Calculated properties

1. tetragonal BaSrInTaO₆ in I4/mmm, No. 139: PBE (remark: doubtful: the cell and its end members may not have kept one structure) energy of mixing from Ba2InTaO6 and Sr2InTaO6 in the P4/mmm structure 3.106 meV/atom